Mg3Zn5O8 in Pm, Pm order with 46% unlike pairs; BLYP; calculated band gap 1.74 eV